When MoWSrBaO₈ in I-4 is calculated with DFT (PBEsol), the ΔHf is -2.65 eV atom⁻¹.
We ran MS2 on GeHfO₄ in Cmmm (remark: doubtful: it includes the strain energy of another functional's geometry) and found that its ΔHf is -2.53 eV atom⁻¹.
We ran AM05 on GeSiS4 in I-4 (remark: doubtful: it includes the strain energy of another functional's geometry) and found that its ΔHf is -0.45 eV atom⁻¹.
When InTl₂Sc₃Se₆ in C2/m is calculated with r2SCAN meta-GGA, the ΔHf is -1.43 eV atom⁻¹.
We ran DFT (PBEsol) on BaNa₂SiS₄ in I-42m and found that its ΔHf is -1.35 eV atom⁻¹.
When NiRuHfSc in F-43m is calculated with r2SCAN meta-GGA, the ΔHf is -0.60 eV atom⁻¹.
When Zr₃SSe₃Te₂ in P3m1 is calculated with DFT-LDA, the ΔHf is -1.25 eV atom⁻¹.
When SiGe₅ in P-4m2 is calculated with PET-OMAD-S (machine-learned potential), the ΔHf is 0.01 eV atom⁻¹.
We ran HSE06 hybrid DFT on MgCu₂SiSe₂Te₂ in C2 (remark: doubtful: it includes the strain energy of another functional's geometry) and found that its ΔHf is -0.54 eV atom⁻¹.
When Ca4BiSeSI in I-4m2 is calculated with PET-OMAD-S (machine-learned potential), the ΔHf is -1.57 eV atom⁻¹.
We ran DFT (PBEsol) on CuAuCa₂ in Fm-3m and found that its ΔHf is -0.38 eV atom⁻¹.
When Hg₄CdSe₂Te₃ in I-4m2 is calculated with rev-vdW-DF2, the ΔHf is -0.15 eV atom⁻¹.
When Sc3Ru2Pt in P4/mmm is calculated with DFT (PBEsol), the ΔHf is -0.81 eV atom⁻¹.
We ran SevenNet-0 (machine-learned potential) on Si4GeSn3 in Cmm2 and found that its ΔHf is 0.11 eV atom⁻¹.
When Cu2Hg2Sc2TeS5 in P1 is calculated with HSE06 hybrid DFT, the ΔHf is -0.91 eV atom⁻¹.
When Sn₂Zn₄Cd₃Mg₃ in I4/mmm is calculated with r²SCAN+rVV10, the ΔHf is 0.02 eV atom⁻¹.
When Al₂O₃ in R3m is calculated with RPA@r²SCAN, the ΔHf is -3.30 eV atom⁻¹. When Al2O3 (corundum, R-3c) is measured, the formation enthalpy is -1675.7 kJ/mol (single crystal, 298.15 K, combustion calorimetry).
When LaGdON in P2/m is calculated with DFT (PBEsol), the ΔHf is -2.31 eV atom⁻¹.
We ran DFT (PBEsol) on MgPb4Te3SSe in Cm and found that its ΔHf is -0.53 eV atom⁻¹.
When GaNiTi in I4mm is calculated with optPBE-vdW, the ΔHf is -0.41 eV atom⁻¹.
When AlAg₂Sr in R3m is calculated with MACE-MPA-0 (machine-learned potential), the ΔHf is -0.21 eV atom⁻¹.
When SrMgSi3 in I-4m2 is calculated with HSE06 hybrid DFT (remark: doubtful: it includes the strain energy of another functional's geometry), the ΔHf is -0.10 eV atom⁻¹.
When Sn₂Cd₂As₃Sb in C2 is calculated with PET-OMAD-S (machine-learned potential), the ΔHf is -0.06 eV atom⁻¹.
When Cu₄TiAgPt₄ in Pmmm is calculated with r2SCAN meta-GGA, the ΔHf is -0.36 eV atom⁻¹.